Computed values

Crystal & Space group & Case & Theory & Remark & Result & experiment \\
\hline
Rb2PtO & P4/mbm & - & PET-MAD, harmonic (on a structure that the potential relaxed and DFT didn't) & - & frequency of the softest zone-centre optic mode with a machine-learning interatomic potential (negative when imaginary) 41 1/cm; highest Γ-point phonon frequency without LO-TO splitting (machine-learning potential) 606 1/cm; minimum phonon frequency over cell-doubling q-points with a machine-learned interatomic potential (negative values denote imaginary frequencies) 4 1/cm; wavenumber of the largest imaginary mode from a machine-learned force field (written as negative, 0 if absent) 0 1/cm; upper limit of the phonon spectrum predicted by an ML potential 704 1/cm; ⟨ω$_{ph}$⟩ (ML potential) 143 1/cm & - \\
LiTaMoO$_6$ & P2$_1$/c & gap: G0W0, wavelength: 285, thickness: 500 & DFT-r2SCAN & - & calculated E$_P$ at the smallest direct gap 0.33 eV & - \\
RbBiB$_2$O$_6$ & Ama2 & - & DFT-r2SCAN & - & volume per atom 14.3 Å^3/atom & - \\
Zr$_3$C$_2$N & I4/mmm & - & DFT-PBEsol & - & intrinsic (phonon-limited) resistivity along the easy transport direction at 300 K 14.58 μΩ-cm; electrical resistivity anisotropy ratio (max/min) 1.04; resistivity of a square wire of width 8 nm at 300 K 23.1 μΩ-cm & - \\
Sc$_4$Zr$_4$Pt$_7$Cu & P$\bar{4}$3m & wavelength: 633, thickness: 10 & PBEsol, for the best-conducting or the mean polarisation & above a zero of ε1 at 2.58 eV that is too damped to count & E$_{pl}$ of the lowest plasmon mode (best-conducting or average polarization) 12.49 eV & - \\
cesium acetylide (Cs$_2$C$_2$) & Immm & - & r²SCAN+rVV10 & - & ρ 3.51 g/cm³; energy above the lowest-energy combination of other phases 229 meV atom⁻¹; E$_{coh}$ 4.07 eV per atom & - \\
KSrP & P$\bar{6}$2m & - & r²SCAN+rVV10 & - & enthalpy of formation -0.76 eV per atom & - \\
ZrAs2 & Pnma & - & r²SCAN+rVV10, from the optical spectrum & - & free-carrier plasma frequency ω$_p$ 1.88 eV & - \\
ZnBe$_4$SeS$_4$ & Imm2 & - & a learned potential, on a structure that the potential relaxed and DFT didn't & - & volume after relaxation with a machine-learning interatomic potential instead of DFT 15.68 Å^3/atom; MLFF formation energy E$_{form}$ of the MLFF-optimised structure without DFT re-optimisation -1.179 eV per atom; machine-learned force field energy above the hull of competing phases (MLFF-optimised geometry, not optimised by DFT) 57 meV atom⁻¹ & - \\
CaPdTe & F$\bar{4}$3m & - & r²SCAN+rVV10 & - & calculated E$_g$ 0.51 eV & - \\
Co$_2$AlGe$_2$ & P$\bar{3}$m1 & - & DFT-r2SCAN & - & enthalpy of formation -0.17 eV per atom & - \\
GaHTe & Cmc2$_1$ & - & r²SCAN+D4 & - & total magnetic moment per atom 0.00 μB/atom & - \\
TlHF$_2$ & I4/mcm & - & DFT-r2SCAN & - & highest hole effective mass in any crystal direction 1.88 m_e; splitting between the top two valence bands at the VBM 0.14 eV; minimum interband spacing to the next-higher band over near-edge electron states 1.31 eV; minimum energy spacing between the highest and second-highest valence bands near the band edge 0.06 eV; average effective mass of the heavier carrier 1.14 m_e; ⟨m*⟩(heavier carrier)/⟨m*⟩(lighter carrier) 2.40 & - \\
Zr$_4$PdZn & Cmmm & - & DFT-r2SCAN & - & total magnetic moment per atom 0.00 μB/atom & - \\
marcasite-type ruthenium diphosphide & - & - & r²SCAN+rVV10 & - & enthalpy of formation -0.70 eV per atom & - \\
La2WO6 & P2/c & - & DFT-r2SCAN & - & electronic part of the relative permittivity (ε$_{el}$) 4.57; minimum optical phonon frequency at q = 0 58 1/cm; maximum zone-center phonon frequency with LO-TO splitting 827 1/cm; mean wavenumber of the polar vibrational modes 153 1/cm & - \\
Sr2Ca2SbBr5 & Immm & - & r²SCAN+rVV10 with independent particles and HSE06's gap, at long wavelengths & - & static birefringence Δn (IPA) 0.061; long-wavelength refractive index (IPA) 2.07 & - \\
ZnInGaO4 & R3m & - & DFT-r2SCAN & without LO-TO splitting & highest phonon wavenumber at q = 0 (without LO–TO splitting) 648 1/cm & - \\
La$_3$B$_2$N$_4$ & Immm & - & r²SCAN+rVV10 & - & enthalpy of formation -1.57 eV per atom & - \\
orthorhombic AlZnTl$_{2}$Te$_{5}$ & Imm2, #44 & - & r²SCAN+rVV10 & - & energy above the lowest-energy combination of other phases 76 meV atom⁻¹; electronic DOS g(E$_F$) 0.11 per eV per atom & - \\
LiNi$_3$O$_4$ & Cmmm & - & derived from r²SCAN+U and from harmonic phonons (PBEsol) & - & ρc_v (PBEsol, harmonic, 298 K) 3.88 MJ/(m³·K) & - \\
ScTiRhPd & F$\bar{4}$3m & - & DFT-PBEsol & - & enthalpy of formation -0.73 eV per atom & - \\
NaAlSi$_2$S$_6$ & Cc & temperature: 300 & Boltzmann equation in r²SCAN & - & κ$_l$,avg at T = 300 K (r²SCAN) 1.19 W/m·K; smallest principal value of the lattice thermal conductivity tensor at 300 K from the Boltzmann transport equation with r²SCAN 0.82 W/m·K; ratio of maximum to minimum directional lattice thermal conductivity at 300 K from the Boltzmann transport equation with the r2SCAN functional 1.87; r2SCAN Boltzmann-equation mean phonon linewidth relative to frequency at 300 K 3.2 %; proportion of κ$_L$ due to wave-like phonon tunnelling at 300 K (Boltzmann equation, r2SCAN) 23 % & - \\
α-cristobalite SiO2 & P41212 & - & DD-r²SCANH & - & calculated E$_g$ 10.50 eV & SiO2 (hexagonal, P3121): band gap 8.9 eV (direct) \\